DFT results

At the r2SCAN on HSE06 geometries level, a F dopant on an O site paired with a C dopant on an O site in monoclinic zirconia in P2_1/c (charge 0, spin 1/2, on the O site with 4 Zr at a mean 2.21 Å and the O site with 3 Zr at a mean 2.09 Å, about C1 symmetry, nucleus: Zr with 5 O at 2.03 to 2.30 Å, 1 C at 2.20 Å and 1 F at 2.35 Å, 2.2 Å from the atom with the most spin) (remark: this charge is never the stable one; the isotropic part is numerically unsure by about 3 MHz; the isotropic part lacks core polarization; in a test radical the isotropic part was over 25% off the all-electron value) shows a ⁹¹Zr isotropic hyperfine coupling constant of -24.7 MHz.